Calculated properties

Formula & Symmetry & Case & Functional & Remark & Result \\
\hline
trigonal HfZr$_{3}$S$_{7}$Se & #156 & La atom occupying a Zr lattice site (site 1 of 3), 1 out of 9 & TASK & doubtful & net spin magnetisation per cell 0.496 Bohr magnetons; maximum site-projected spin moment 0.096 Bohr magnetons \\
MgBe7C4 & P-43m & - & DFT-r2SCAN & - & K$_{0}$ 184 GPa \\
Mg4ZnCdO6 & C2 & - & MACE-MPA-0 (machine-learned potential) & - & transverse elastic wave velocity in the polycrystal 4.032 km s⁻¹; Debye temperature from elastic constants 611.2 K \\
tetragonal Ag$_{2}$TlAlS$_{4}$ & #82 & In atom occupying an Al lattice site, 1 out of 4 & DFT-r2SCAN & - & computed maximum gap around the Fermi energy 0.920 eV; computed occupied-unoccupied gap 0.715 eV \\
tetragonal K$_{3}$OBr & #127 & - & DFT-r2SCAN & - & computed minimum vertical band gap 1.392 eV \\
trigonal Pt$_{7}$Zn$_{2}$ & #162 & - & DFT-PBEsol & - & Debye temperature from elastic constants 281.1 K \\
AgCN4H4 & P-1 & Cd substituting for Ag, 1 in 4 & r2SCAN+D3(BJ) & - & net spin magnetisation per cell 1 Bohr magnetons; maximum site-projected spin moment 0.160 Bohr magnetons \\
In$_{2}$AlGaS$_{3}$Se & - & two-dimensional crystal & TPSS & - & electron effective mass 0.27 m0 \\
tetragonal NaTaN$_{2}$(110) & #122 & thickness t = 15.0 Å & DFT (LDA) & - & computed minimum vertical band gap 1.121 eV \\
K2VBr6 & C2/m & (001) surface, 11.8 Å film & r2SCAN+D3(BJ)-ATM & - & E$_{vac}$ − E$_{CBM}$ 5.52 eV \\
tetragonal MgPdGa & #107 & - & DFT-PBEsol & - & elastic stiffness c13 69.26 GPa; elastic stiffness c33 107.8 GPa; elastic stiffness c44 71.20 GPa; Poisson's ratio (Hill) 0.306 \\
orthorhombic Ta$_{3}$B$_{4}$ & #71 & Ca atom occupying a Ta lattice site (7-fold site), 1 out of 15 & DFT-PBEsol & - & energy of substitution 2.65 eV \\
monoclinic Ga$_{3}$Al$_{5}$N$_{7}$As & #8 & - & BLYP & - & density of states N(E) averaged over approximately E$_{F}$ ± 0.4 eV 0.030 states/eV per atom \\
Nb2FeB2 & P4/mbm & Ni substituting for Fe, 1 in 6 & DFT-HSE06 & doubtful & energy of substitution 0.11 eV \\
K2H2FeOF5 & C2/c & Cs substituting for K, 1 in 8 & PBEsol+DMFT & - & maximum long-time d-shell magnetic moment in the paramagnetic phase 4.796 Bohr magnetons; largest instantaneous d-shell magnetic moment 4.815 Bohr magnetons \\
hexagonal MoN (molybdenum mononitride) & #194 & Lu atom occupying a Mo lattice site (site 1 of 2), 6.25% Lu doping & DFT-PBEsol & - & density of states N(E) averaged over approximately E$_{F}$ ± 0.4 eV 0.402 states/eV per atom \\
CsAgCl2 & - & (001) film, about 11 Å thick & PBEsol+D3 & - & ionization potential 5.27 eV \\
tetragonal Y$_{2}$TiInN & #123 & vanadium atom occupying a Ti lattice site, 25% V doping & PBEsol+DMFT & - & maximum long-time d-shell magnetic moment in the paramagnetic phase 2.278 Bohr magnetons; largest instantaneous d-shell magnetic moment 2.710 Bohr magnetons \\
cubic Sr$_{3}$MgP & #221 & - & rSCAN & - & density of states N(E) averaged over approximately E$_{F}$ ± 0.4 eV 0.830 states/eV per atom \\
tetragonal BaAg$_{3}$In$_{4}$ & #123 & Rb atom occupying a Ba lattice site, 1 out of 4 & DFT-r2SCAN & - & a-axis lattice constant 4.742 Å; unit-cell edge length c 9.223 Å; average of the 16 shortest interatomic distances from the doping site 3.736 Å; lattice volume change on a per-atom basis 0.256 % \\
monoclinic In$_{4}$Al$_{3}$As$_{4}$Sb$_{3}$ & #8 & neutral In vacancy (next to 3 As and 1 Sb), 42-atom cell, μ$_{i}$ = μ$_{i}$(pure element) & r2SCAN+D3(BJ) & doubtful & energy of formation 1.93 eV \\
rhombohedral V$_{4}$Mo$_{3}$(0001) & #166 & thickness t = 12.4 Å & PET-OMAD-S (machine-learned potential) & - & surface energy γ 3.06 J m⁻² \\
monoclinic Mg$_{2}$IrZn$_{2}$ & #15 & In atom occupying a Zn lattice site, 1 out of 12 & r2SCAN+rVV10 & - & density of states N(E) averaged over approximately E$_{F}$ ± 0.4 eV 0.329 states/eV per atom \\
CdHgS2 & Pna21 & - & DFT-HSE06 & - & computed minimum vertical band gap 1.290 eV \\
monoclinic Hf$_{4}$PtS$_{10}$ & #12 & - & r2SCAN+rVV10 & doubtful & electron effective mass 0.95 m0 \\
hexagonal LaZnSi(11$\bar{2}$0) & #187 & thickness t = 23.0 Å & DFT-PBEsol & - & surface energy γ 1.43 J m⁻² \\
rhombohedral Zr$_{2}$C (dizirconium carbide) & #166 & - & DFT-PBEsol & - & volume per atom 16.8 A^3/atom \\
monoclinic Ge$_{7}$Si$_{2}$C$_{3}$ & #8 & - & vdW-DF3-opt2 & - & density of states N(E) averaged over approximately E$_{F}$ ± 0.4 eV 0.065 states/eV per atom \\
Sc3RuPd2 & P4/mmm & (101) surface, 9.2 Å film & vdW-DF3-opt2 & doubtful: it includes the strain energy of another functional's geometry & surface energy γ 2.04 J m⁻² \\
orthorhombic HfPtGe(001) & #62 & thickness t = 19.1 Å & WC & - & electron work function 4.01 eV \\
triclinic Cu$_{5}$SbAs$_{2}$Se$_{8}$ & #1 & dopant pair: middle & HISS & doubtful: it includes the strain energy of another functional's geometry & pair interaction energy (negative = attractive) -1.892 eV \\
hexagonal Ni$_{3}$AuIn$_{2}$ & #187 & neutral Au-on-In antisite (9-fold site), simulation box of 36 atoms & TM & - & density of states N(E) averaged over approximately E$_{F}$ ± 0.4 eV 0.883 states/eV per atom \\